amorphous 64.2SnO2-16.7Ga2O3-6.8In2O3-12.3ZnO (mol%) / r2SCAN (remark: a learned potential made the glass) / dielectric constant κ (static): 13.6
amorphous 43.9In2O3-24.5SnO2-20.1ZnO-11.5GeO2 (mol%) / r2SCAN+rVV10 (remark: a learned potential made the glass) / density ρ: 6.534 g/cm3 / elastic modulus (E): 98.8 GPa / average cation coordination: 5.44 / mean bond distance: 2.107 Å / energy of formation from the elements: -1.75 eV atom⁻¹
a-Sb21Ge18Se61 / r2SCAN with HSE06's shift (remark: a learned potential made the glass; this method failed a lab check: Tauc gap, between like materials) / computed Tauc gap: 1.56 eV
amorphous 66.7HfO2-33.3Ta2O5 (mol%) / r2SCAN (remark: a learned potential made the glass) / dielectric constant κ (static): 20.3
a-Ge43Sb20Te19Se18 / r2SCAN+rVV10 (remark: a learned potential made the glass) / density ρ: 5.405 g/cm3 / elastic modulus (E): 33.7 GPa / CN_avg: 3.14 / mean bond distance: 2.628 Å / energy of formation from the elements: 0.0275 eV atom⁻¹
amorphous 66.7SiO2-16.7B2O3-16.7P2O5 (mol%) / r2SCAN with HSE06's shift (remark: a learned potential made the glass) / computed Tauc gap: 7.73 eV / real part of the refractive index at 633 nm: 1.473
amorphous Zr59Ta34Hf7 oxide / r2SCAN with HSE06's shift (remark: a learned potential made the glass) / computed Tauc gap: 4.83 eV / real part of the refractive index at 633 nm: 2.159
amorphous 66.3ZrO2-14.3La2O3-19.4TiO2 (mol%) / r2SCAN with HSE06's shift (remark: a learned potential made the glass) / computed Tauc gap: 4.63 eV / real part of the refractive index at 633 nm: 2.161
amorphous Hf91Al9 oxynitride with 23% N / r2SCAN with HSE06's shift (remark: a learned potential made the glass) / computed Tauc gap: 3.98 eV / real part of the refractive index at 633 nm: 2.233
amorphous 39.5SnO2-16.3Ga2O3-30.2ZnO-14SiO2 (mol%) / r2SCAN (remark: a learned potential made the glass) / dielectric constant κ (static): 12.3
amorphous Zr55Hf32Si7Al6 oxynitride with 34% N / r2SCAN with HSE06's shift (remark: a learned potential made the glass) / computed Tauc gap: 3.52 eV / real part of the refractive index at 633 nm: 2.377
amorphous 76.5ZnO-23.5Al2O3 (mol%) / r2SCAN+rVV10 (remark: a learned potential made the glass) / density ρ: 4.410 g/cm3 / elastic modulus (E): 97.9 GPa / average cation coordination: 4.17 / mean bond distance: 1.903 Å / energy of formation from the elements: -2.25 eV atom⁻¹
amorphous 59La2O3-41Nb2O5 (mol%) / r2SCAN (remark: a learned potential made the glass) / dielectric constant κ (static): 22.8
amorphous 42.9SnO2-19In2O3-38.1ZnO (mol%) / r2SCAN (remark: a learned potential made the glass) / dielectric constant κ (static): 15.9
a-As39Ge13Se48 / r2SCAN (remark: a learned potential made the glass) / dielectric constant κ (static): 10.4
amorphous 47SnO2-30ZnO-23ZrO2 (mol%) / r2SCAN with HSE06's shift (remark: a learned potential made the glass) / computed Tauc gap: 3.21 eV / real part of the refractive index at 633 nm: 2.072
amorphous 72Al2O3-28Sc2O3 (mol%) / r2SCAN with HSE06's shift (remark: a learned potential made the glass) / computed Tauc gap: 5.90 eV / real part of the refractive index at 633 nm: 1.801
a-Al0.55B0.45O0.947N0.368 / r2SCAN+rVV10 (remark: a learned potential made the glass) / density ρ: 2.765 g/cm3 / elastic modulus (E): 140 GPa / average cation coordination: 3.83 / mean bond distance: 1.683 Å / energy of formation from the elements: -2.36 eV atom⁻¹
amorphous 18.5GeO2-8.7Bi2O3-16.3SiO2-56.5TeO2 (mol%) / r2SCAN+rVV10 (remark: a learned potential made the glass) / density ρ: 5.540 g/cm3 / elastic modulus (E): 52.0 GPa / average cation coordination: 4.45 / mean bond distance: 1.975 Å / energy of formation from the elements: -1.53 eV atom⁻¹
amorphous 74.7SnO2-14.9Al2O3-10.3MgO (mol%) / r2SCAN with HSE06's shift (remark: a learned potential made the glass) / real part of the refractive index at 633 nm: 1.962
amorphous 77SiO2-23CaO (mol%) / r2SCAN+rVV10 (remark: a learned potential made the glass) / density ρ: 2.509 g/cm3 / elastic modulus (E): 66.6 GPa / average cation coordination: 4.41 / mean bond distance: 1.859 Å / energy of formation from the elements: -3.06 eV atom⁻¹
amorphous 60ZnO-40SnO2 (mol%) / r2SCAN with HSE06's shift (remark: a learned potential made the glass) / real part of the refractive index at 633 nm: 2.099
a-Ge45As8Se28S19 / r2SCAN with HSE06's shift (remark: a learned potential made the glass) / real part of the refractive index at 1550 nm: 3.268
amorphous 45.7Nb2O5-42.5TiO2-11.8Ga2O3 (mol%) / r2SCAN with HSE06's shift (remark: a learned potential made the glass) / computed Tauc gap: 4.16 eV / real part of the refractive index at 633 nm: 2.180
amorphous Ge29S71 / r2SCAN with HSE06's shift (remark: a learned potential made the glass) / real part of the refractive index at 1550 nm: 2.002
a-As46Se54 / r2SCAN with HSE06's shift (remark: a learned potential made the glass) / real part of the refractive index at 1550 nm: 2.915
a-As27Si10Ge9Se54 / r2SCAN with HSE06's shift (remark: a learned potential made the glass; this method failed a lab check: Tauc gap, between like materials) / computed Tauc gap: 1.69 eV
amorphous Si64H36 at 1.818 g/cm³ / r2SCAN+rVV10 (remark: a learned potential made the glass) / elastic modulus (E): 57.4 GPa / CN_avg: 3.99 / mean bond distance: 2.353 Å / energy of formation from the elements: 0.173 eV atom⁻¹ / scalar pressure: 0.090 GPa
amorphous 71.4SiO2-20.5MgO-8.1P2O5 (mol%) / r2SCAN+rVV10 (remark: a learned potential made the glass) / density ρ: 2.399 g/cm3 / elastic modulus (E): 64.6 GPa / average cation coordination: 4.11 / mean bond distance: 1.687 Å / energy of formation from the elements: -2.87 eV atom⁻¹
amorphous 35.2Al2O3-21.1B2O3-35.9SiO2-7.8BaO (mol%) / r2SCAN with HSE06's shift (remark: a learned potential made the glass) / computed Tauc gap: 6.49 eV / real part of the refractive index at 633 nm: 1.565
a-Ge20Te74Se6 / r2SCAN with HSE06's shift (remark: a learned potential made the glass; this method failed a lab check: Tauc gap, between like materials) / computed Tauc gap: 0.738 eV
amorphous 54HfO2-32ZrO2-14SiO2 (mol%) / r2SCAN+rVV10 (remark: a learned potential made the glass) / density ρ: 7.212 g/cm3 / elastic modulus (E): 132 GPa / average cation coordination: 6.08 / mean bond distance: 2.068 Å / energy of formation from the elements: -3.58 eV atom⁻¹